Calculated properties

* low-density amorphous InGaZnO4 (5.24 g/cm³), Zn atom (bonded to 4 O at 1.90 to 2.02 Å), melt-quench model no. 5, without defects: r2SCAN with semicore states (remark: such values missed their lab check; a learned potential made the glass) ⁶⁷Zn NMR quadrupolar coupling parameter C_Q -18.0 MHz